silicon, Se–Ni defect pair (Se$_{\mathrm{Si}}$–Ni$_{\mathrm{i}}$), charge +2, atom: Si with 3 Si at 2.35 Å and 1 Se at 2.49 Å, 2.5 Å from the defect by r²SCAN ΔSCF (remark: such values missed their lab check; one k-point can split like atoms by about 0.3 eV; the frozen core may make Si's shifts 10 to 20% too large) => initial-state Si 2p binding-energy shift with respect to the pristine crystal 1.43 eV
Si4O5N2 on Si(001), Si atom (bonded to 1 O at 1.63 Å, 2 N at 1.71 to 1.72 Å and 1 Si at 2.42 Å; 1.4 Å from the defect's centre; 1.0 Å into the amorphous Si4O5N2 from the interface) at an N vacancy (charge 0; spin moment 1 μB; 0.4 Å into the amorphous Si4O5N2 from the interface) in a stack by PBEsol ΔSCF on HSE06 geometries (remark: atoms' shifts narrowly missed their lab check; one small model of the interface; the frozen core made Si's shifts 12% too large in test molecules) => Si 2p chemical shift due to initial-state effects, relative to the same atom in the defect-free system 0.18 eV, contribution of final-state screening to the silicon 2p XPS shift compared with the same atom without the defect -0.43 eV
Si(001)–SiO$_{2}$ interface subjected to a biaxial compression of 1.5%, Si atom (bonded to 4 O at 1.61 to 1.62 Å; bonded to the added O; 3.4 Å into the amorphous SiO2 from the interface) at interstitial O (charge -1; spin moment 1 μB; 4.1 Å into the amorphous SiO2 from the interface) in a stack by PBEsol ΔSCF on HSE06 geometries (remark: atoms' shifts narrowly missed their lab check; one small model of the interface; includes a wider rearrangement of the stack; atoms move off their sites; a lower structure may be missing; the frozen core made Si's shifts 12% too large in test molecules; includes this model's interface dipole; not converged with the cell's size) => Si 2p binding energy shift due to initial-state effects, relative to the line averaged over the silicon interior before the defect is introduced 1.12 eV